First-principles data

Formula  Symmetry  Theory  Calculated VBM–CBM gap [eV]
Ag2GeSiTe4  Fmm2  HSE06 hybrid DFT  0.54